* hydroxylated β-Ga2O3(010) (5.8 terminal OH/nm², 5.8 bridging OH/nm²), surface Ga atom (bonded to 4 O, and to S of the adsorbate; 1.9 Å below the adsorbate-free surface's top heavy atom) beside the adsorbed product of the step OH* + EtSH → SEt* + H2O, surface concentration Γ = 0.73 nm⁻²: PBEsol ΔSCF on r²SCAN+rVV10 geometries (remark: its lab check passed, but had no case like this; the product may have lower forms) Ga 2p3/2 core-level shift with respect to the substrate line 0.03 eV
* clean amorphous InGaZnO4, surface Ga atom (bonded to 4 O, and to I of the adsorbate; 1.8 Å below the adsorbate-free surface's top heavy atom) beside intact adsorbed SiH2I2, surface concentration Γ = 0.86 nm⁻²: PBEsol ΔSCF on r²SCAN+rVV10 geometries (remark: its lab check passed, but had no case like this; one small patch, and a learned potential made the glass; at best metastable, as a reacted form is lower) Ga 2p3/2 core-level shift with respect to the substrate line -0.13 eV
* bare GaN (10-10) substrate, surface Ga atom (bonded to 3 N, and to O of the adsorbate; 0.1 Å below the adsorbate-free surface's top heavy atom) beside reacted acetic acid (split into C2H3O2 (on Ga) and H (on N)), surface concentration Γ = 1.01 nm⁻²: r²SCAN ΔSCF on r²SCAN+rVV10 geometries (remark: its lab check passed, but had no case like this; other products may be lower) Ga 2p3/2 core-level shift with respect to the substrate line 0.85 eV, initial-state contribution to the substrate-referenced gallium 2p3/2 binding-energy shift 0.50 eV, Ga 2p3/2 XPS shift due to final-state effects, measured from the substrate's own peak 0.35 eV
* bare GaAs (110) substrate, surface Ga atom (bonded to 2 As, and to 2 O of the adsorbate; 0.6 Å below the adsorbate-free surface's top heavy atom) beside reacted O3 (split into O2 (on As and Ga) and O (on Ga)), surface concentration Γ = 0.74 nm⁻²: PBEsol ΔSCF on r²SCAN+rVV10 geometries (remark: its lab check passed, but had no case like this; other products may be lower) Ga 2p3/2 core-level shift with respect to the substrate line 0.49 eV